Simulation summary

Formula & Symmetry & Method & Remark & Heat of formation [eV per atom] \\
\hline
In4Al3P3As4 & R3m & PET-OMat-S (machine-learned potential) & - & -0.34 \\
Sr2ScTaO6 & Pmm2 & LDA & doubtful & -3.68 \\
BaSrTi2O6 & P4mm & revTPSS & doubtful: it includes the strain energy of another functional's geometry & -3.17 \\
Li2NiAs2 & Cmcm & LDA & - & -0.44 \\